Simulation summary

Crystal & Space group & Functional & Fermi-level density of states g(E$_F$) in the presence of SOC [per eV per atom] \\
\hline
Y$_2$IrPdSi$_4$ & Amm2, no. 38 & r2SCAN & 0.32 \\